{"formula": "rock-salt indium(III) phosphide", "xc": "r2SCAN", "crystallographic density D_x [g/cc]": 5.838, "average distance from each atom to its closest neighbor [Å]": 2.747, "a [Å]": 5.495, "mean In-site bond distance (CN = 6) [Å]": 2.747, "experiment": "InP (F-43m): density 4.81 g/cm³"}
{"formula": "AuRh3", "sg": "P-6m2, hexagonal", "xc": "r2SCAN", "crystallographic density D_x [g/cc]": 14.23, "average distance from each atom to its closest neighbor [Å]": 2.673, "a [Å]": 2.746, "unit-cell parameter c [Å]": 9.036, "mean Au-site bond distance (CN = 12) [Å]": 2.810}
{"formula": "NbPd2Pt", "sg": "I4/mmm", "xc": "r2SCAN", "crystallographic density D_x [g/cc]": 13.49, "average distance from each atom to its closest neighbor [Å]": 2.751, "average distance between Pd and its 12 nearest neighbours [Å]": 2.794, "average distance between Pt and its 12 nearest neighbours [Å]": 2.794}
{"formula": "InSb (indium(III) antimonide)", "sg": "P2_1/m, monoclinic", "xc": "PBEsol", "crystallographic density D_x [g/cc]": 7.272, "average distance from each atom to its closest neighbor [Å]": 3.062, "a [Å]": 3.062, "b-axis lattice constant [Å]": 5.292, "unit-cell parameter c [Å]": 6.669, "cell angle beta (conventional cell) [deg]": 90.68, "experiment": "InSb (cubic -43m, F-43m): density 5770 kg/m³"}
{"formula": "rock-salt indium(III) arsenide", "sg": "Fm-3m, cubic", "case": "biaxially strained by +2% in the (001) plane", "xc": "r2SCAN", "crystallographic density D_x [g/cc]": 6.645, "average distance from each atom to its closest neighbor [Å]": 2.822, "minimum first-shell distance around As [Å]": 2.822, "d_max from As to its first coordination shell [Å]": 2.898, "ε_zz (z normal to the (001) plane) [%]": -0.694, "experiment": "unstrained InAs (sphalerite, F-43m): density 5.668 g/cm³ (300 K, X-ray density)"}
{"formula": "MgAuF4", "sg": "P2_1/c, monoclinic", "xc": "r2SCAN", "crystallographic density D_x [g/cc]": 6.645, "average distance from each atom to its closest neighbor [Å]": 2.029, "a [Å]": 5.533, "b-axis lattice constant [Å]": 4.968, "unit-cell parameter c [Å]": 5.534, "cell angle beta (conventional cell) [deg]": 102.4}
{"formula": "CuPt3Al8", "sg": "Pm-3m, cubic", "xc": "r2SCAN", "crystallographic density D_x [g/cc]": 7.107, "average distance from each atom to its closest neighbor [Å]": 2.525, "a [Å]": 5.868, "mean Cu-site bond distance (CN = 8) [Å]": 2.518}
{"formula": "Zr5TaPd2Zn4", "sg": "I4/mmm, tetragonal", "xc": "r2SCAN", "crystallographic density D_x [g/cc]": 8.560, "average distance from each atom to its closest neighbor [Å]": 2.827, "a [Å]": 4.897, "unit-cell parameter c [Å]": 17.98, "average distance between Zr and its 8 nearest neighbours [Å]": 2.873, "average distance between Ta and its 8 nearest neighbours [Å]": 2.828}
{"formula": "Pb4ZnS3Se2", "sg": "R3m, rhombohedral", "xc": "HSE06", "crystallographic density D_x [g/cc]": 7.322, "average distance from each atom to its closest neighbor [Å]": 2.801, "a [Å]": 4.142, "unit-cell parameter c [Å]": 52.59, "mean Zn-site bond distance (CN = 6) [Å]": 2.777}
{"formula": "Sc3HF2Br3I3", "sg": "Cm, monoclinic", "xc": "r2SCAN+D3(BJ)", "crystallographic density D_x [g/cc]": 4.846, "average distance from each atom to its closest neighbor [Å]": 2.511, "a [Å]": 6.557, "b-axis lattice constant [Å]": 11.36, "unit-cell parameter c [Å]": 7.629, "cell angle beta (conventional cell) [deg]": 106.6}
{"formula": "K5H4Cl", "sg": "Immm, orthorhombic", "xc": "r2SCAN", "crystallographic density D_x [g/cc]": 1.563, "average distance from each atom to its closest neighbor [Å]": 2.843, "a [Å]": 4.090, "b-axis lattice constant [Å]": 5.934, "unit-cell parameter c [Å]": 20.57, "mean K-site bond distance (CN = 6) [Å]": 2.925}
{"formula": "VMoSSe3", "sg": "P3m1", "xc": "r2SCAN+D3(BJ)", "crystallographic density D_x [g/cc]": 5.849, "average distance from each atom to its closest neighbor [Å]": 2.463, "a [Å]": 3.275, "unit-cell parameter c [Å]": 12.71, "mean V-site bond distance (CN = 6) [Å]": 2.473}
{"formula": "BiInSe2", "sg": "R3m, rhombohedral", "xc": "HSE06", "crystallographic density D_x [g/cc]": 6.621, "average distance from each atom to its closest neighbor [Å]": 2.963, "a [Å]": 4.186, "unit-cell parameter c [Å]": 23.89, "mean Bi-site bond distance (CN = 6) [Å]": 2.961}
{"formula": "AuNCO", "sg": "Cmcm", "xc": "r2SCAN", "crystallographic density D_x [g/cc]": 6.150, "average distance from each atom to its closest neighbor [Å]": 1.405, "a [Å]": 3.320, "unit-cell parameter c [Å]": 5.610, "mean Au-site bond distance (CN = 6) [Å]": 2.629}
{"formula": "Sc4La3BiO12", "sg": "P1, triclinic", "xc": "PBEsol", "crystallographic density D_x [g/cc]": 6.272, "average distance from each atom to its closest neighbor [Å]": 2.125, "a [Å]": 5.712, "b-axis lattice constant [Å]": 5.713, "unit-cell parameter c [Å]": 9.894, "average distance between Bi and its 4 nearest neighbours [Å]": 2.320}
{"formula": "RbSr3ZnPAs2", "sg": "Pmm2", "xc": "r2SCAN", "crystallographic density D_x [g/cc]": 3.423, "average distance from each atom to its closest neighbor [Å]": 2.993, "a [Å]": 4.572, "b-axis lattice constant [Å]": 5.511, "unit-cell parameter c [Å]": 11.45, "mean Sr-site bond distance (CN = 4) [Å]": 3.053}